First-principles data

When H elimination from adsorbed Ru(C6H6)(chd), giving Ru(cyclo[CCHCHCHCHCH])(chd)* and H*, on Ru(10-15) at a CO precoverage of 5.9 nm⁻² (1.69 nm² cell, chd: 1,3-cyclohexadiene) is calculated with r2SCAN+rVV10//rev-vdW-DF2 (remark: the same calculation in rev-vdW-DF2 missed its lab check on clean surfaces' barriers; any barrier to entering the layer is left out), the transition-state energy referenced to the vapour-phase reactant is -3.93 eV.